Ru(0001) slab with H adatoms in threefold fcc sites at full monolayer coverage, Al atom (bonded to H and 2 C, and to 2 Ru of the surface) of intact adsorbed AlHMe2, 0.99 nm⁻² coverage by RPBE ΔSCF on r²SCAN+rVV10 geometries (remark: not checked against measurements; a bond of the surface opens) → core-level Al 2p3/2 binding-energy shift (relative to Al bonded to H and 2 C in gaseous AlHMe2, after adding the adsorbate-free surface's work function) -2.40 eV
α-quartz GeO2, Y_Ge-N_O, charge 0, spin 1, about C1 symmetry, nucleus: O with 1 Ge at 1.70 Å and 1 Y at 2.08 Å, 2.91 Å from the atom with the most spin by HSE → Np↑ − Np↓ in the atom's PAW sphere 0.018 electrons
4H-CSi, F_i-C_Si, h configuration on the Si sublattice, M(q = +1) = 0 μ_B, M(q = 0) = 1 μ_B by DD-r²SCAN + one-dimensional multiphonon theory with HSE06 coupling (remark: one charge is never the lowest (negative U); from an extrapolated curve; other routes probably dominate; such values missed their lab check badly, and real capture can be far faster) → electron capture cross section by direct multiphonon emission at 300 K for the defect in charge state +1 1.2e-16 cm²
AlCu3 (Pmmn), isolated 0.39 nm thick (010) slab, a shorter than b, 3 atomic layers, Al/Cu-terminated on both faces, 300 K, current along [001] by RPBE on rescaled r²SCAN geometries (remark: not checked against measurements) → ballistic electrical conductance per unit transverse length 4.30 G₀/nm, specific ballistic conductance Gb/A 0.844 ×10¹⁵ S/m², ballistic G/A as a fraction of the bulk value 0.902, electrical conductivity normalized to the bulk value for the same constant relaxation time 0.713
amorphous mixed oxide of indium, gallium and zinc in the atomic proportions 4:1:1, O atom (bonded to 4 In; 3.15 Å from the defect) at an O vacancy with one H 2.9 Å away (charge -1; as H on metal; the missing O was bonded to 3 In and 1 Zn; the metals nearest to the vacant site are In at 1.9 Å, In at 2.1 Å, Zn at 2.2 Å, In at 2.2 Å and In at 3.6 Å) by LAK on r²SCAN geometries (remark: such values missed their lab check; a learned potential made the glass; it may ionize in a larger cell; metals trap two of the electrons, and in HSE06 such forms are almost never as stable as charge +1; the sign means little, as η is near 1) → electric quadrupole coupling constant C_Q of the O-17 nucleus -1.29 MHz
rhombohedral BaTiO3 (R3m), Pd on Ti's site by G0W0 from r²SCAN + r²SCAN relaxation energies (remark: less sure for a partly filled d or f shell; a charge may not be stable; the host's gap is unsure; not converged with the cell's size; not checked against measurements) → ε(0/1−) − Ev 2.03 eV
amorphous indium-gallium oxide (1:5 In:Ga), O atom (of a hydroxyl; neighbours Ga at 1.86 Å (which has 4 O), Ga at 1.96 Å (5 O); H at 0.982 Å; 0.98 Å from the defect) at interstitial H (charge +1; as a hydroxyl; nearest metals Ga at 2.3 Å, Ga at 2.4 Å, Ga at 2.5 Å, Ga at 2.8 Å and Ga at 3.4 Å), broadening of 1 eV, energy axis shifted so the ZnO peak matches experiment by r²SCAN with a full core hole (remark: such values missed their lab check; a learned potential made the glass; includes a lasting rearrangement of the glass) → O K-edge absorption onset at a cross section of 0.25 Mb 534.17 eV, E_centroid (O K-edge XAS, 528–548 eV) 539.85 eV, oxygen K-edge absorption peak energy (1st of 2 peaks) 535.5 eV, O K-edge absorption peak energy (2nd of 2 peaks) 537.8 eV
α-cristobalite SiO2(101) with 4.9 single silanols per nm², band of the O-H stretch of weakly hydrogen-bonded OH bonded to Si (2 modes per cell) at the reacting site after the step O-HfCl3* + O → O-HfOCl2* + Cl (earlier: HfCl4 binds at O-H and loses Cl as HCl), 1.6 nm² cell by GGA-PBEsol (remark: the product may have lower forms) → d_avg of the bonds involved in the stretching mode 0.977 Å
α-Al2O3 (R-3c), Ga_Al-Ca_Al, charge 0, spin 1/2, about C1 symmetry, nucleus: Ca with 6 O at 2.08 to 2.32 Å, part of the defect, 4.13 Å from the atom with the most spin by r²SCAN on HSE06 geometries → ⁴³Ca quadrupolar coupling constant CQ -4.83 MHz, ∫(ρ↑ − ρ↓) dV over the atom's Voronoi cell 0.012 electrons
a 2-atom Zn cluster on hydroxylated monoclinic HfO2(-111), with 2.3 terminal OH and 2.3 bridging OH per nm², unreacted with the surface by r²SCAN+rVV10 (remark: this method missed its lab check; the heaped form may be barely stable, or a saddle) → energy of the heaped or upright form relative to the flat-lying form 0.49 eV
bare W(110), one impact of a neutral 75 eV Ar atom, incident along the normal, on a line that passes 0.87 Å from W at the top and 0.84 Å from W 2.1 Å below the top, slab at 0 K by r²SCAN+rVV10 on r²SCAN geometries (remark: not checked against measurements; a longer run might end differently; one trajectory, not a mean) → reaction energy for initial slab + free projectile → relaxed slab + outgoing species at rest 3.62 eV
MgSe4Zn3 (P-43m), Y_Zn, atomically ordered alloy by DD-RSH-CAM → nearest-neighbour Y–Se distance, charge state +1 2.69 Å, Y displacement from the ideal lattice site, charge state +1 0.01 Å
interfacial In in the Mo(110)/Ta-TaN(0001) coincidence interface (Ta-terminated TaN, WC structure type), interfacial solute density of one atom per 1.05 nm², 15:14 surface cells in coincidence at 0.4°, TaN side strained by 1.4% and -0.7% by GGA-PBEsol (remark: not checked against measurements; an idealized interface, with no sites tried inside the TaN) → segregation energy at the most stable site, relative to a substitutional site in bulk Mo (negative = favorable segregation) -0.36 eV
rhombohedral MoS2, Pt_Mo, Δμi = 0 for all elements, relative to the elemental phases by rev-vdW-DF2 with HSE06 band edges (remark: not checked against measurements) → defect formation energy at mid-gap 4.86 eV, ground-state defect charge for EF − EV = Eg/2 -1 e
Pd in place of one Si atom 1.6 Å below the Ni/Si-terminated NiSi(010) surface, axes b < a < c by RPBE on rescaled rev-vdW-DF2 geometries (remark: the same calculation in rev-vdW-DF2 missed its lab check on pure metals; a host atom moved far off its site) → energy to replace one silicon atom with palladium using the elemental solids as reservoirs 0.58 eV, segregation energy E_seg with respect to the same type of site at a depth of 5.0 Å (negative if this site is favoured) -0.78 eV
an adlayer of CHC on Rh(100), 1.16 nm² cell by optB88-vdW//rev-vdW-DF2 (remark: a forced packing, past saturation) → E_f per adsorbate at 10.3 nm⁻² (average, referenced to CH4(g) and H2(g)) 3.07 eV, E_f per adsorbate at 11.2 nm⁻² (average, referenced to CH4(g) and H2(g)) 3.33 eV